crystal	system	method	remark	shortest Mg(adsorbate)-Ta(surface) bond length [angstrom]
MgCp2 adsorbed on bare θ-TaN(0001), ending in Ta	coverage 1.12 per nm², intact	rev-vdW-DF2	partly dissociated, with a bond stretched by over 18%; the surface is metastable, as it has a lower form; at best metastable, as a reacted form is lower in r2SCAN+rVV10	2.87